{"formula": "breathing pyrochlore CuInCr₄Se₈", "xc": "r²SCAN", "Cr 3d-band center vs. VBM (occupied states) [eV]": -2.28, "occupation n_4p per Se atom": 4.6, "Se 4p-band center vs. VBM (occupied states) [eV]": -3.11}
{"formula": "Er₂GeI₂", "sg": "P-3m1, no. 164", "xc": "r2SCAN+rVV10", "I 5p-band center vs. VBM (occupied states) [eV]": -3.58}
{"formula": "SrYAuTe2S", "sg": "Cmcm", "xc": "r2SCAN+rVV10", "Te 5p-band center vs. VBM (occupied states) [eV]": -2.52, "occupation n_3p per S atom": 4.9, "S 3p-band center vs. VBM (occupied states) [eV]": -3.69}
{"formula": "Y₂TeSeS", "sg": "C2/m, no. 12", "xc": "r2SCAN+rVV10", "Se 4p-band center vs. VBM (occupied states) [eV]": -2.37, "occupation n_3p per S atom": 4.8, "S 3p-band center vs. VBM (occupied states) [eV]": -2.65}
{"formula": "ordered BiSeI₀.₅Br₀.₅", "sg": "P3m1, no. 156", "xc": "r2SCAN+rVV10", "I 5p-band center vs. VBM (occupied states) [eV]": -1.75, "occupation n_4p per Br atom": 5.4, "Br 4p-band center vs. VBM (occupied states) [eV]": -2.48}
{"formula": "CdIn4I6", "sg": "P4/mnc", "xc": "r2SCAN+rVV10", "I 5p-band center vs. VBM (occupied states) [eV]": -2.17}
{"formula": "Ba₃GaSb₃", "sg": "Pnma, no. 62", "xc": "r2SCAN+rVV10", "Sb 5s-band center vs. VBM (occupied states) [eV]": -8.52, "occupation n_5p per Sb atom": 4.4, "Sb 5p-band center vs. VBM (occupied states) [eV]": -1.52}
{"formula": "Tl2PdBr2Cl2", "sg": "Cmmm", "xc": "r2SCAN+rVV10", "Br 4p-band center vs. VBM (occupied states) [eV]": -2.47, "occupation n_3p per Cl atom": 5.4, "Cl 3p-band center vs. VBM (occupied states) [eV]": -3.17}
{"formula": "CaCuSbSe₃", "sg": "P2₁/m, no. 11", "xc": "r²SCAN", "Se 4p-band center vs. VBM (occupied states) [eV]": -3.26}
{"formula": "Rb₂Li₂ThS₄", "sg": "C2/m, no. 12", "xc": "r2SCAN+rVV10", "S 3p-band center vs. VBM (occupied states) [eV]": -1.13}
{"formula": "CsHg₂S₂Cl", "sg": "Pmmn, no. 59", "xc": "r2SCAN+rVV10", "Cl 3p-band center vs. VBM (occupied states) [eV]": -1.05}
{"formula": "elpasolite Cs₂NaUCl₆", "xc": "r2SCAN+U", "Cl 3p-band center vs. VBM (occupied states) [eV]": -4.18}
{"formula": "RbGaBr₄", "sg": "Pnma, no. 62", "xc": "r2SCAN+rVV10", "Br 4p-band center vs. VBM (occupied states) [eV]": -1.14}
{"formula": "BaYAuTe₃", "sg": "C2/m, no. 12", "xc": "r2SCAN+rVV10", "Te 5s-band center vs. VBM (occupied states) [eV]": -11.00, "occupation n_5p per Te atom": 4.9, "Te 5p-band center vs. VBM (occupied states) [eV]": -2.51}
{"formula": "K₂NaInAs₂", "sg": "Ibam, no. 72", "xc": "r2SCAN+rVV10", "As 4s-band center vs. VBM (occupied states) [eV]": -9.53, "occupation n_4p per As atom": 4.3, "As 4p-band center vs. VBM (occupied states) [eV]": -1.27}
{"formula": "BiCuPtSe₃", "sg": "P2₁2₁2₁, no. 19", "xc": "r²SCAN", "Pt 5d-band center vs. VBM (occupied states) [eV]": -3.33, "occupation n_4p per Se atom": 4.5, "Se 4p-band center vs. VBM (occupied states) [eV]": -3.56}
{"formula": "La₂Se₂S", "sg": "Ibam, no. 72", "xc": "r2SCAN+rVV10", "S 3p-band center vs. VBM (occupied states) [eV]": -2.29}
{"formula": "Cs₃LaCl₆", "sg": "C2/c, no. 15", "xc": "r2SCAN+rVV10", "Cl 3p-band center vs. VBM (occupied states) [eV]": -0.82}
{"formula": "ordered Cs₁.₅Rb₀.₅NpTe₃", "sg": "C2/m, no. 12", "xc": "r2SCAN+rVV10", "Np 5f-band center vs. VBM (occupied states) [eV]": -1.08, "occupation n_5s per Te atom": 1.7, "Te 5s-band center vs. VBM (occupied states) [eV]": -9.94, "occupation n_5p per Te atom": 4.7, "Te 5p-band center vs. VBM (occupied states) [eV]": -1.37}
{"formula": "SrHgPaBr6", "sg": "P-31c", "xc": "r2SCAN+rVV10", "Br 4p-band center vs. VBM (occupied states) [eV]": -3.43}
{"formula": "CsRbGeTeS₂", "sg": "C2/m, no. 12", "xc": "r2SCAN+rVV10", "S 3p-band center vs. VBM (occupied states) [eV]": -2.10}
{"formula": "Au₃SbS₃", "sg": "R3c, no. 161", "xc": "r²SCAN", "S 3p-band center vs. VBM (occupied states) [eV]": -3.40}
{"formula": "Bi₂VSe₄", "sg": "C2/m, no. 12", "xc": "r2SCAN+rVV10", "Se 4p-band center vs. VBM (occupied states) [eV]": -3.46}
{"formula": "Ca₂ScGaTe₅", "sg": "Cmc2₁, no. 36", "xc": "r2SCAN+rVV10", "Te 5s-band center vs. VBM (occupied states) [eV]": -10.72, "occupation n_5p per Te atom": 4.8, "Te 5p-band center vs. VBM (occupied states) [eV]": -2.21}